Calculated properties

When chalcopyrite silver indium sulfide (space group I-42d) (+2% axial strain along [100] at fixed cross-section) is calculated with HSE06 hybrid DFT, the calculated band gap Eg is 1.50 eV. In the lab, unstrained AgInS2 (chalcopyrite, I-42d) shows a band gap of 1.91 eV (300 K, direct, unpolarised light, photoconductivity).
When dihafnium sulfide (Hf2S) (space group P6_3/mmc) is calculated with r²SCAN+rVV10, the calculated band gap Eg is 0.00 eV.